{"compound": "anatase (TiO₂)", "system": "Fe_Ti defect, net spin 4 μB at charge 0 and 5 μB at charge -1", "method": "HISS", "remark": "the host also self-traps holes; such barriers missed their lab check, and real ones can be far lower", "hole capture barrier from Marcus theory (initial charge state -1) [eV]": 0.00}
{"compound": "A-type La₂O₃", "system": "C_La defect, net spin 1 μB at charge -2 and 2 μB at charge -3, in a metastable form at charge -2", "method": "HISS", "remark": "one charge is never the lowest (negative U); the same atoms are lower as another defect; the carrier changes its orbital on the way; one vibration describes it poorly; the host also self-traps holes; such barriers missed their lab check, and real ones can be far lower", "hole capture barrier from Marcus theory (initial charge state -3) [eV]": 1.34}
{"compound": "cubic GaAs", "system": "Taᵢ defect, net spin 3 μB at charge +2 and 2 μB at charge +1", "method": "DFT-r2SCAN", "remark": "such barriers missed their lab check, and real ones can be far lower", "Marcus barrier for conduction-band electron capture by the +2 charge state [eV]": 0.03, "classical hole-capture energy barrier from the crossing of the configuration-coordinate curves, initial charge +1 [eV]": 0.39, "hole capture barrier from Marcus theory (initial charge state +1) [eV]": 0.33}
{"compound": "bixbyite In₂O₃", "space_group": "Ia3̄, No. 206", "system": "nearest-neighbor N_O–V_In pair, on the In site with 6 O neighbours at a mean 2.19 Å, net spin 1 μB at charge +1 and 2 μB at charge 0, in a metastable form at charge +1", "method": "HISS", "remark": "one charge is never the lowest (negative U); the host also self-traps holes; such barriers missed their lab check, and real ones can be far lower", "hole capture barrier from Marcus theory (initial charge state 0) [eV]": 0.04}
{"compound": "InGaZnO4", "space_group": "P2/m", "system": "Sn on In's site next to W on In's site, with its cations ordered, on the In site with 6 O neighbours at a mean 2.19 Å and the In site with 6 O neighbours at a mean 2.19 Å, net spin 1 μB at charge +3 and 2 μB at charge +2, in a metastable form at charge +2", "method": "HISS", "remark": "the pair isn't bound at some charges; the carrier changes its orbital on the way; such barriers missed their lab check, and real ones can be far lower", "Marcus barrier for conduction-band electron capture by the +3 charge state [eV]": 0.00, "hole capture barrier from Marcus theory (initial charge state +2) [eV]": 0.62}
{"compound": "wurtzite GaN", "system": "nearest-neighbor Si_Ga–V_Ga pair, net spin 1 μB at charge +1 and 2 μB at charge 0", "method": "DFT-HSE06", "remark": "the spin is unsure; may be a broken-symmetry spin state; the carrier's state changes on the way, so the curve is extrapolated; the carrier changes its orbital on the way; such barriers missed their lab check, and real ones can be far lower", "Marcus barrier for conduction-band electron capture by the +1 charge state [eV]": 1.37}
{"compound": "C", "space_group": "Fd-3m", "system": "Rh on C's site, net spin 1 μB at charge 0 and 0 μB at charge -1", "method": "DFT-HSE06", "remark": "the spin is unsure; other motions may carry the capture; the carrier changes its orbital on the way; such barriers missed their lab check, and real ones can be far lower", "Marcus barrier for conduction-band electron capture by the 0 charge state [eV]": 0.53}
{"compound": "monoclinic Ga₂O₃", "system": "nearest-neighbor Li_Ga–Hᵢ pair, on the Ga site with 4 O neighbours at a mean 1.84 Å, net spin 1 μB at charge 0 and 0 μB at charge -1", "method": "DFT-r2SCAN", "remark": "from an extrapolated curve; such barriers missed their lab check, and real ones can be far lower", "Marcus barrier for conduction-band electron capture by the 0 charge state [eV]": 0.68}
{"compound": "w-AlN", "system": "nearest-neighbor Zn_Al–Hᵢ pair, net spin 0 μB at charge 0 and 1 μB at charge -1, in a metastable form at charge 0", "method": "DFT-HSE06", "remark": "one charge is never the lowest (negative U); other motions may carry the capture; one vibration describes it poorly; from an extrapolated curve; such barriers missed their lab check, and real ones can be far lower", "hole capture barrier from Marcus theory (initial charge state -1) [eV]": 0.12}
{"compound": "baddeleyite-type HfO₂", "system": "nearest-neighbor Al_Hf–Al_Hf pair, net spin 1 μB at charge -1 and 0 μB at charge -2, in a metastable form at charge -1", "method": "HISS", "remark": "one charge is never the lowest (negative U); the host also self-traps holes; such barriers missed their lab check, and real ones can be far lower", "hole capture barrier from Marcus theory (initial charge state -2) [eV]": 0.01}
{"compound": "4H-SiC", "system": "nearest-neighbor N_C–Nᵢ pair, on the quasi-cubic site of C, net spin 1 μB at charge +1 and 0 μB at charge 0, in a metastable form at charge 0", "method": "DD-r2SCAN", "remark": "it has rearranged away from the named sites; other motions may carry the capture; the carrier changes its orbital on the way; such barriers missed their lab check, and real ones can be far lower", "Marcus barrier for conduction-band electron capture by the +1 charge state [eV]": 0.09}
{"compound": "zinc-blende GaP", "space_group": "F-43m", "system": "Ga on P's site, net spin 2 μB at charge 0 and 1 μB at charge -1", "method": "DD-r2SCAN", "remark": "the spin is unsure; the carrier changes its orbital on the way; such barriers missed their lab check, and real ones can be far lower", "Marcus barrier for conduction-band electron capture by the 0 charge state [eV]": 1.44, "hole capture barrier from Marcus theory (initial charge state -1) [eV]": 0.35}
{"compound": "h-BN", "space_group": "P6₃/mmc, No. 194", "system": "N_B defect, net spin 1 μB at charge +1 and 0 μB at charge 0", "method": "DFT-r2SCAN", "remark": "other motions may carry the capture; such barriers missed their lab check, and real ones can be far lower", "Marcus barrier for conduction-band electron capture by the +1 charge state [eV]": 1.48}
{"compound": "rutile GeO₂", "space_group": "P4₂/mnm, No. 136", "system": "Cu_Ge defect, net spin 2 μB at charge -1 and 1 μB at charge -2", "method": "HISS", "remark": "such barriers missed their lab check, and real ones can be far lower", "Marcus barrier for conduction-band electron capture by the -1 charge state [eV]": 0.45, "classical hole-capture energy barrier from the crossing of the configuration-coordinate curves, initial charge -2 [eV]": 0.99, "hole capture barrier from Marcus theory (initial charge state -2) [eV]": 0.84}
{"compound": "α-Al2O3", "space_group": "R-3c", "system": "interstitial Ta, net spin 0 μB at charge +3 and 1 μB at charge +2, in a metastable form at charge +2", "method": "DD-r2SCAN", "remark": "one charge is never the lowest (negative U); it has rearranged away from the named sites; such barriers missed their lab check, and real ones can be far lower", "Marcus barrier for conduction-band electron capture by the +3 charge state [eV]": 1.33}
{"compound": "rhombohedral perovskite LaAlO₃", "system": "Cu_Al defect, net spin 2 μB at charge 0 and 1 μB at charge -1", "method": "DFT-r2SCAN", "remark": "such barriers missed their lab check, and real ones can be far lower", "Marcus barrier for conduction-band electron capture by the 0 charge state [eV]": 0.77, "classical hole-capture energy barrier from the crossing of the configuration-coordinate curves, initial charge -1 [eV]": 0.24, "hole capture barrier from Marcus theory (initial charge state -1) [eV]": 0.17}
{"compound": "2H-WS2", "space_group": "P63/mmc", "system": "vacancy of S, net spin 0 μB at charge 0 and 1 μB at charge -1", "method": "DFT-r2SCAN", "remark": "such barriers missed their lab check, and real ones can be far lower", "Marcus barrier for conduction-band electron capture by the 0 charge state [eV]": 0.03, "hole capture barrier from Marcus theory (initial charge state -1) [eV]": 1.69}
{"compound": "bixbyite yttrium(III) oxide", "system": "Mn atom occupying an Y lattice site, 6-coordinate Y site, mean Y–O bond length 2.28 Å, spin-only moments 4 μB (charge 0) and 5 μB (charge -1)", "method": "DD-r2SCAN", "remark": "the host also self-traps holes; such barriers missed their lab check, and real ones can be far lower", "hole capture barrier from Marcus theory (initial charge state -1) [eV]": 0.26}
{"compound": "monoclinic ZrO₂", "space_group": "P2₁/c, No. 14", "system": "Ni_Zr defect, net spin 2 μB at charge -2 and 1 μB at charge -3", "method": "DFT-r2SCAN", "remark": "the carrier changes its orbital on the way; one vibration describes it poorly; one charge would lose its carrier to a band; the host also self-traps holes; from an extrapolated curve; such barriers missed their lab check, and real ones can be far lower", "hole capture barrier from Marcus theory (initial charge state -3) [eV]": 1.43}
{"compound": "tetragonal SrTiO3", "space_group": "I4/mcm", "system": "Zn on Ti's site, net spin 1 μB at charge -1 and 0 μB at charge -2", "method": "HISS", "remark": "one charge is never the lowest (negative U); depends on the cell's size; may include a distortion of the host itself; from an extrapolated curve; such barriers missed their lab check, and real ones can be far lower", "Marcus barrier for conduction-band electron capture by the -1 charge state [eV]": 0.67, "hole capture barrier from Marcus theory (initial charge state -2) [eV]": 0.09}
{"compound": "zinc blende Si₀.₅Ge₀.₅", "system": "nearest-neighbor Hᵢ–Oᵢ pair, an ordered alloy, net spin 0 μB at charge +1 and 1 μB at charge 0, in a metastable form at charge 0", "method": "DD-r2SCAN", "remark": "one charge is never the lowest (negative U); depends on the cell's size; such barriers missed their lab check, and real ones can be far lower", "Marcus barrier for conduction-band electron capture by the +1 charge state [eV]": 0.01}
{"compound": "diamond cubic Si", "system": "nearest-neighbor Ga_Si–Zn_Si pair, net spin 1 μB at charge 0 and 0 μB at charge -1", "method": "DD-r2SCAN", "remark": "depends on the cell's size; such barriers missed their lab check, and real ones can be far lower", "hole capture barrier from Marcus theory (initial charge state -1) [eV]": 0.16}
{"compound": "zincite (ZnO)", "system": "Te_O defect, net spin 0 μB at charge +6 and 1 μB at charge +5", "method": "DD-r2SCAN", "remark": "the same atoms are lower as another defect; it has rearranged away from the named sites; one charge is never the lowest (negative U); an unsure charge correction; one vibration describes it poorly; the carrier changes its orbital on the way; from an extrapolated curve; such barriers missed their lab check, and real ones can be far lower", "Marcus barrier for conduction-band electron capture by the +6 charge state [eV]": 0.05, "hole capture barrier from Marcus theory (initial charge state +5) [eV]": 0.09}
{"compound": "beta-Si₃N₄", "system": "nearest-neighbor Mg_Si–Hᵢ pair, net spin 1 μB at charge 0 and 0 μB at charge -1, in a metastable form at charge -1", "method": "DD-r2SCAN", "remark": "such barriers missed their lab check, and real ones can be far lower", "hole capture barrier from Marcus theory (initial charge state -1) [eV]": 0.07}